{"formula": "RhCo3Si4", "sg": "R3", "case": "Ge_Si defect (next to 6 Co, 1 Rh and 6 Si), 1 of 16 replaced", "xc": "DFT-PBE", "ΔE_sub [eV]": 0.85}
{"formula": "GeHfO4", "sg": "P63mc", "xc": "HSE06@PBE", "calculated maximum gap around the Fermi energy [eV]": 6.279, "calculated energy separation between the highest filled and lowest empty states [eV]": 6.279}
{"formula": "Ta2N(10-10)", "sg": "P-3m1", "case": "film thickness 10.8 Å", "xc": "DFT-PBE", "work function Φ [eV]": 4.02}
{"formula": "TiSTe", "sg": "P3m1", "case": "freestanding sheet, layer count 3", "xc": "DFT (LDA)", "work function Φ [eV]": 5.38}
{"formula": "ordered Al0.25In0.5Ga0.25Te0.75Se0.25", "sg": "Immm", "xc": "DFT-r2SCAN", "mass per unit volume [g/cm3]": 6.094, "mean nearest-neighbor separation [Å]": 2.873, "a [Å]": 6.020, "b lattice parameter [Å]": 6.036, "lattice parameter c [Å]": 11.82, "average distance d_avg from In to the 6 nearest atoms [Å]": 2.998}
{"formula": "MoReS4", "sg": "Cm", "case": "freestanding sheet, 1L", "xc": "PET-OMAD-S (machine-learned potential)", "remark": "doubtful: it includes the strain energy of another functional's geometry", "formation energy per atom [eV per atom]": -0.68}
{"formula": "YInAl4N6", "sg": "Cm", "xc": "DFT-PBEsol", "average electron effective mass [m_0]": 0.28}
{"formula": "alpha-SnO", "sg": "P4/nmm", "case": "freestanding sheet, layer count 5", "xc": "r2SCAN+rVV10", "electron affinity χ [eV]": 4.05, "experiment": "SnO (P4/nmm): electron affinity 3.8 eV (printed film about 4 nm thick, UPS)"}
{"formula": "As2SSeBr2", "sg": "P21/m", "xc": "r2SCAN+D3(BJ)-ATM", "remark": "doubtful", "hole eff. mass (directional harmonic avg.) [m_0]": 2.978}
{"formula": "Li5Al4(10-10)", "sg": "P-3m1", "case": "film thickness 7.7 Å", "xc": "DFT-PBE", "work function Φ [eV]": 3.09}
{"formula": "MgCd2STe2", "sg": "Imm2", "case": "under +2% of biaxial strain in the (100) plane ({100} on the underlying tetragonal axes)", "xc": "DFT (LDA)", "calculated maximum gap around the Fermi energy [eV]": 0.432, "calculated energy separation between the highest filled and lowest empty states [eV]": 0.432}
{"formula": "Y2Si3N4O3 melilite(100)", "case": "film thickness 3.8 Å", "xc": "PBE0@PBE", "calculated direct gap E_g,dir [eV]": 4.679}
{"formula": "H4MnO2BrCl", "sg": "Cm", "xc": "DFT-PBEsol", "remark": "not the ground state", "formation energy per atom [eV per atom]": -1.04}
{"formula": "ε-FeSi-type NiSi(001)", "case": "film thickness 8.9 Å", "xc": "DFT-PBE", "electronic DOS in a window of about ±0.2 eV centered on the Fermi energy [states/eV per atom]": 0.332}
{"formula": "NiCuAl", "sg": "P3m1", "xc": "PET-OMat-S (machine-learned potential)", "stiffness matrix element C44 [GPa]": 55.03, "Poisson's ratio (Hill)": 0.327, "longitudinal wave speed c_L in a polycrystal [km s⁻¹]": 5.531, "polycrystalline transverse sound velocity [km s⁻¹]": 2.802, "Θ_D (elastic) [K]": 403.6}
{"formula": "MgAl(10-10)", "sg": "R-3m", "case": "film thickness 6.1 Å", "xc": "DFT-PBEsol", "surface energy [J m⁻²]": 0.86}